PBE+MBD predicts that B3O4F [Cmc21] (scheme: MBD, parts: chains) has a volume calculated with PBE plus many-body dispersion (MBD) of 12.59 A^3/atom and a binding energy of chains in PBE+MBD of 105 meV/Å.